Simulation summary

Q: What does HSE06 hybrid DFT give for BaSr3SiGe3 (Pmm2)?
A: The enthalpy of formation is -0.60 eV/atom.